Computed values

Task: estimate the ωB97X-D3(BJ) result for the MoO₂Br₂ + Ga(CH₃)₃ → MoO₂(CH₃)Br + Ga(CH₃)₂Br ligand-exchange transition state in the gas phase (singlet path).
Answer: distance between the Mo and Br atoms of the bond being broken 2.41 Å, Mo-Br Mayer bond order (breaking bond) 1.07, distance between the Ga and C atoms of the bond being broken 2.04 Å, Ga-C Mayer bond order (breaking bond) 0.79, r(Mo–C) for the bond being formed 2.89 Å and Mayer bond order between the bond-forming Mo and C atoms 0.30